Calculated properties

| Compound | System | Functional | Remark | Average metal–NH bond length of surface μ_2-NH [angstrom] | Average net charge from Bader analysis of surface NH attached to 2 metal centers [e] | Average surface M–O_2c bond length [angstrom] | Average Bader charge on surface O atoms bonded to 2 cations [e] | Average surface M–O_4c bond length [angstrom] | Average Bader charge on surface O atoms bonded to 4 cations [e] |
|---|---|---|---|---|---|---|---|---|---|
| unsupported 6-cation-layer Hf₀.₅Zr₀.₅O₂ (001) slab cleaved from the tetragonal P42/nmc phase | Miller indices referred to a 3.6 × 3.6 × 5.2 Å cell, alternating Hf and Zr planes, 1 O replaced by NH per 26 Å² cell on each surface | r2SCAN+rVV10 | not checked against measurements | 2.12 | -1.17 | 2.01 | -1.27 | 2.23 | -1.34 |